Computed values

formula, system, method, remark, reaction energy of the ligand's uptake [eV]
fluorinated (-111)-oriented slab of monoclinic ZrO2 with 18.0 × 10¹⁴ fluorine atoms per cm², "reaction Zr(NMe2)3* + F* + HNMe2(g) → Zr(NMe2)4* + HF(g) at a top Zr atom (originally bonded to 6 F; already out on the surface, 6.4 Å from its lattice site), restructured surface, 1.33 nm² supercell", rev-vdW-DF2//r²SCAN+rVV10, "not checked against measurements; includes a rearrangement of the surface; the surface has many rebuilt forms, and lower ones may exist; the surface is metastable, as it has a lower form", 0.95
amorphous GaF3, "reaction Ga(C2H5)2* + F* + C2H6(g) → Ga(C2H5)3* + HF(g) at a top Ga atom (originally bonded to 5 F), 1.39 nm² cell", RPBE//r²SCAN+rVV10, not checked against measurements; a state may be metastable; one site of one small amorphous model, 1.39
β-ZrF4(100) with one additional formula unit of ZrF4, "reaction ZrI* + F* + SiI4(g) → ZrI2* + SiFI3(g) at the added Zr atom (originally bonded to 6 F), surface unit cell of 1.54 nm²", r²SCAN+rVV10, not checked against measurements, -0.21
fluorinated anatase TiO2 (101) slab with 10.3 F atoms per square nanometre, "reaction Ti* + F* + HCOOH(g) → Ti(HCOO)* + HF(g) at a top Ti atom (originally bonded to 4 O and 2 F), surface unit cell of 1.16 nm²", rev-vdW-DF2//r²SCAN+rVV10, not checked against measurements, 0.47
sixfold-coordinated site on the α-AlF3 (01-12) surface, "reaction Al(NMe2)* + F* + Ga(NMe2)3(g) → Al(NMe2)2* + GaF(NMe2)2(g) at a top Al atom (originally bonded to 6 F), surface unit cell of 1.92 nm²", rev-vdW-DF2//r²SCAN+rVV10, not checked against measurements; a state may be metastable, 0.64